Formula & Symmetry & Case & Theory & Calculated band-gap energy [eV] \\
\hline
Al2TeSe4 & I4/m & +2% biaxial strain in the (001) plane, other dimensions held & r²SCAN & 1.7 \\
In2Al2N3Sb & Cm & - & r²SCAN & 0.0 \\